the reaction cyclo[C(CC)CCHCHCHCH]* → cyclo[CCCHCHCHCH]* + C2* on Mo(111) | harmonic transition-state theory on r²SCAN+rVV10//rev-vdW-DF2 (remark: the same calculation in rev-vdW-DF2 missed its lab check on barriers) | log10 of the forward rate constant in s⁻¹ (200 °C) 5.1 | log10 of the forward rate constant in s⁻¹ (300 °C) 6.5 | log10 of the forward rate constant in s⁻¹ (400 °C) 7.5 | log10 of the backward rate constant in s⁻¹ (300 °C, per site at unit coverages) 0.2
reaction RuCp2* → Ru(cyclo[CCHCHCHCH])(Cp)* + H* on Al-terminated RuAl(100) | harmonic transition-state theory on r²SCAN+rVV10//rev-vdW-DF2 (remark: the same calculation in rev-vdW-DF2 missed its lab check on barriers; the barrier may be too low, as DFT didn't follow the whole path) | log10 of the forward rate constant in s⁻¹ (200 °C) 2.7 | log10 of the forward rate constant in s⁻¹ (300 °C) 4.4 | log10 of the forward rate constant in s⁻¹ (400 °C) 5.6 | log10 of the backward rate constant in s⁻¹ (300 °C, per site at unit coverages) -6.9 | log10 of the reaction probability per collision from the gas (300 °C) -6.6
reaction Rh(acac)(cod)* → Rh(CH3C(O)CHC(CH2)O)(cod)* + H* on Rh(111), acac: acetylacetonate, cod: 1,5-cyclooctadiene | harmonic transition-state theory on RPBE//rev-vdW-DF2 (remark: the reactant is unbound in this method, so this means little) | log10 of the forward rate constant in s⁻¹ (200 °C) 8.3 | log10 of the forward rate constant in s⁻¹ (300 °C) 9.1 | log10 of the forward rate constant in s⁻¹ (400 °C) 9.7
Mo(HCl)(NH)Cl* dissociation to Mo(NH)Cl* + HCl* on β-Mo₂N(001) (Mo/N termination) | harmonic transition-state theory on rev-vdW-DF2 (remark: this method missed its lab check on barriers; only an estimate, as no saddle converged) | log10 of the forward rate constant in s⁻¹ (200 °C) 13.0 | log10 of the forward rate constant in s⁻¹ (300 °C) 12.9 | log10 of the forward rate constant in s⁻¹ (400 °C) 12.8 | log10 of the backward rate constant in s⁻¹ (300 °C, per site at unit coverages) 11.5
the reaction CH2* → CH* + H* on Al/Ni-terminated NiAl(110) | harmonic transition-state theory on rev-vdW-DF2 (remark: this method missed its lab check on barriers) | log10 of the forward rate constant in s⁻¹ (200 °C) 10.6 | log10 of the forward rate constant in s⁻¹ (300 °C) 11.1 | log10 of the forward rate constant in s⁻¹ (400 °C) 11.4 | log10 of the backward rate constant in s⁻¹ (300 °C, per site at unit coverages) 7.7
reaction Ru(acac)2(CO)2* → Ru(CH3C(O)CHC(CH2)O)(acac)(CO)2* + H* on Ru(0001), acac: acetylacetonate | harmonic transition-state theory on optB88-vdW//rev-vdW-DF2 (remark: the same calculation in rev-vdW-DF2 missed its lab check on barriers) | log10 of the forward rate constant in s⁻¹ (200 °C) 13.0 | log10 of the forward rate constant in s⁻¹ (300 °C) 13.0 | log10 of the forward rate constant in s⁻¹ (400 °C) 13.0 | log10 of the backward rate constant in s⁻¹ (300 °C, per site at unit coverages) -1.2 | log10 of the reaction probability per collision from the gas (300 °C) 0.0
reaction Co(cyclo[CCHCHCHCH])* → Co* + cyclo[CCHCHCHCH]* on Co/Si-terminated CoSi(100) | harmonic transition-state theory on optB88-vdW//rev-vdW-DF2 (remark: the same calculation in rev-vdW-DF2 missed its lab check on barriers; no saddle was found on the path) | log10 of the forward rate constant in s⁻¹ (200 °C) -5.5 | log10 of the forward rate constant in s⁻¹ (300 °C) -1.9 | log10 of the forward rate constant in s⁻¹ (400 °C) 0.6 | log10 of the backward rate constant in s⁻¹ (300 °C, per site at unit coverages) 9.4
(CH₃)₃CN* → CH₃C(CH₂)(CH₃)N* + H* on the Mo/Si-terminated (110) surface of tetragonal MoSi₂ | harmonic transition-state theory on r²SCAN+rVV10//rev-vdW-DF2 (remark: the same calculation in rev-vdW-DF2 missed its lab check on barriers) | log10 of the forward rate constant in s⁻¹ (200 °C) 0.7 | log10 of the forward rate constant in s⁻¹ (300 °C) 2.7 | log10 of the forward rate constant in s⁻¹ (400 °C) 4.1 | log10 of the backward rate constant in s⁻¹ (300 °C, per site at unit coverages) 7.1
surface step cyclo[CH(SiH₂)CHCHCHCH]* → cyclo[CH(SiH)CHCHCHCH]* + H* on the Ni-terminated δ-Ni₂Si(100) surface, axes b < a < c | harmonic transition-state theory on RPBE//rev-vdW-DF2 | log10 of the forward rate constant in s⁻¹ (200 °C) 11.5 | log10 of the forward rate constant in s⁻¹ (300 °C) 11.9 | log10 of the forward rate constant in s⁻¹ (400 °C) 12.1 | log10 of the backward rate constant in s⁻¹ (300 °C, per site at unit coverages) 11.7
CHCC(C)CHCHC(ads) → CHCCCHCHC(ads) + C(ads) on Ir(211) | harmonic transition-state theory on optB88-vdW//rev-vdW-DF2 (remark: the same calculation in rev-vdW-DF2 missed its lab check on barriers; a much lower path may exist) | log10 of the forward rate constant in s⁻¹ (200 °C) -5.2 | log10 of the forward rate constant in s⁻¹ (300 °C) -2.0 | log10 of the forward rate constant in s⁻¹ (400 °C) 0.3 | log10 of the backward rate constant in s⁻¹ (300 °C, per site at unit coverages) -3.0
the reaction SiCl3OH* → SiCl3* + OH* on Si-terminated Mo3Si(110) | harmonic transition-state theory on RPBE//rev-vdW-DF2 (remark: the barrier may be too low, as DFT didn't follow the whole path; DFT didn't follow the whole path; the reactant is unbound in this method, so this means little) | log10 of the forward rate constant in s⁻¹ (200 °C) 5.5 | log10 of the forward rate constant in s⁻¹ (300 °C) 6.6 | log10 of the forward rate constant in s⁻¹ (400 °C) 7.4
CN* → C* + N* on the Al-terminated (110) surface of Al₃Ti | harmonic transition-state theory on rev-vdW-DF2 (remark: this method missed its lab check on barriers) | log10 of the forward rate constant in s⁻¹ (200 °C) 2.6 | log10 of the forward rate constant in s⁻¹ (300 °C) 4.4 | log10 of the forward rate constant in s⁻¹ (400 °C) 5.7 | log10 of the backward rate constant in s⁻¹ (300 °C, per site at unit coverages) 1.3
the reaction AlH(CH3)2* + TiF4* → AlH(CH3)2F* + TiF3* on Al-terminated γ-TiAl(110) | harmonic transition-state theory on rev-vdW-DF2 (remark: this method missed its lab check on barriers) | log10 of the forward rate constant in s⁻¹ (200 °C, per site at unit coverages) 5.2 | log10 of the forward rate constant in s⁻¹ (300 °C, per site at unit coverages) 6.7 | log10 of the forward rate constant in s⁻¹ (400 °C, per site at unit coverages) 7.7 | log10 of the backward rate constant in s⁻¹ (300 °C, per site at unit coverages) 10.7
the reaction Al(N(CH3)2)3F* → Al(N(CH3)2)2F* + N(CH3)2* on Al/Ir-terminated IrAl(110) | harmonic transition-state theory on RPBE//rev-vdW-DF2 | log10 of the forward rate constant in s⁻¹ (200 °C) 10.8 | log10 of the forward rate constant in s⁻¹ (300 °C) 11.2 | log10 of the forward rate constant in s⁻¹ (400 °C) 11.5 | log10 of the backward rate constant in s⁻¹ (300 °C, per site at unit coverages) 2.7
splitting of surface-bound Ta(NH₃)Br₄ into surface-bound TaBr₄ and NH₃ on the nitrogen-terminated (101̄1) face of the epsilon phase of TaN | harmonic transition-state theory on RPBE//rev-vdW-DF2 | log10 of the forward rate constant in s⁻¹ (200 °C) 1.6 | log10 of the forward rate constant in s⁻¹ (300 °C) 3.7 | log10 of the forward rate constant in s⁻¹ (400 °C) 5.1 | log10 of the backward rate constant in s⁻¹ (300 °C, per site at unit coverages) -5.0
SiI₃* → SiI₂* + I* on C49 TiSi₂(021) (Si-terminated, a < c < b setting) | harmonic transition-state theory on RPBE//rev-vdW-DF2 (remark: the surface itself rearranges; an adsorbate has partly split; DFT didn't follow the whole path; the saddle is mainly another motion than the bond's breaking) | log10 of the forward rate constant in s⁻¹ (200 °C) 11.6 | log10 of the forward rate constant in s⁻¹ (300 °C) 11.7 | log10 of the forward rate constant in s⁻¹ (400 °C) 11.8
the reaction CH2C* → CH2* + C* on Al/Rh-terminated RhAl(110) | harmonic transition-state theory on RPBE//rev-vdW-DF2 | log10 of the forward rate constant in s⁻¹ (200 °C) -9.9 | log10 of the forward rate constant in s⁻¹ (300 °C) -5.9 | log10 of the forward rate constant in s⁻¹ (400 °C) -3.0 | log10 of the backward rate constant in s⁻¹ (300 °C, per site at unit coverages) 8.0
the reaction Al(C2H5)3I* + TaI4* → Al(C2H5)2I* + Ta(C2H5)I4* on Al-terminated Al3Ta(110) | harmonic transition-state theory on r²SCAN+rVV10//rev-vdW-DF2 (remark: the same calculation in rev-vdW-DF2 missed its lab check on barriers) | log10 of the forward rate constant in s⁻¹ (200 °C, per site at unit coverages) -4.6 | log10 of the forward rate constant in s⁻¹ (300 °C, per site at unit coverages) -1.8 | log10 of the forward rate constant in s⁻¹ (400 °C, per site at unit coverages) 0.2 | log10 of the backward rate constant in s⁻¹ (300 °C, per site at unit coverages) 1.9